{"compound": "Zn2Hf2GeO8", "space_group": "#12", "method": "r2SCAN", "⟨d_NN⟩ (Hf site, 6-fold coordination) [Å]": 2.087}
{"compound": "HfSn2S5Se", "space_group": "Cm", "method": "r²SCAN+rVV10", "⟨d_NN⟩ (Hf site, 6-fold coordination) [Å]": 2.595}
{"compound": "ZrHf3SSe7", "space_group": "#8", "method": "r²SCAN+rVV10", "⟨d_NN⟩ (Hf site, 6-fold coordination) [Å]": 2.653}
{"compound": "V2Hf2S5Se3", "space_group": "Pm", "method": "rev-vdW-DF2", "⟨d_NN⟩ (Hf site, 6-fold coordination) [Å]": 2.568}
{"compound": "HfSi3O8", "space_group": "P2/m", "method": "r2SCAN", "⟨d_NN⟩ (Hf site, 6-fold coordination) [Å]": 2.030}
{"compound": "TaWHf2C4", "space_group": "#12", "method": "PBEsol", "⟨d_NN⟩ (Hf site, 6-fold coordination) [Å]": 2.277}